{"formula": "FeGeNbScSi", "sg": "Cm, No. 8", "xc": "DFT (LDA)", "remark": "doubtful: it includes the strain energy of another functional's geometry", "energy of mixing from ScNbFeSi2 and ScNbFeGe2 in the C2/m structure [meV/atom]": 3.557}
{"formula": "Fe₂GeNb₂Sc₂Si₃", "sg": "Cm, No. 8", "xc": "hybrid DFT (HSE06)", "remark": "doubtful: it includes the strain energy of another functional's geometry", "energy of mixing from ScNbFeSi2 and ScNbFeGe2 in the C2/m structure [meV/atom]": 33.26}